DFT results

[Bi(C6H4O7)(H2O)3]⁻ in aqueous solution, distorted pentagonal pyramidal, singlet, ligand bound by 1 alcohol O and 2 carboxyl O; ligand, in any protonation state: citrate
functional: B3LYP-D4/C-PCM with no outer waters
interatomic distance between Bi and the ligand's alcohol O: 2.113 angstrom
shortest Bi–O(carboxyl) bond length: 2.291 angstrom
max r(Bi–O) for bound carboxyl O: 2.378 angstrom
length of the shortest Bi–OH₂ bond: 2.531 angstrom
longest Bi–OH2 bond length: 2.665 angstrom